Calculated properties

Compound & Space group & System & Theory & Result \\
\hline
cubic Sr$_4$Hf$_3$TiO$_{12}$ (strontium hafnium titanium oxide) & #229 & (001) face & r²SCAN+rVV10 & surface energy γ 1.41 J/m2 \\
inverse perovskite Ca$_3$SnO & - & (100) face & r²SCAN+rVV10 & surface energy γ 1.23 J/m2 \\
Y2Br3 & C2/m & - & vdW-DF3-opt2 & magnetic moment per atom 0.00 Bohr magnetons per atom \\
rhombohedral LaZrN$_2$ (lanthanum zirconium nitride) & #166 & - & r²SCAN+rVV10 & bulk modulus 193 GPa \\